Calculated properties

Compound; Space group; System; Theory; Computed energy gap [eV]
RbTaO₃ (rubidium tantalum oxide); Amm2, No. 38; on the lattice of KTaO3; HSE; 3.5